Cl at the Σ7 (0001) twist grain boundary in hcp Ru, solute on the Ru site 0.7 Å away from the interface plane, boundary area of 1.33 nm² per solute atom | DFT (r2SCAN) (remark: this method missed its lab check) | segregation energy from a substitutional site in bulk Ru (negative if bound) -0.46 eV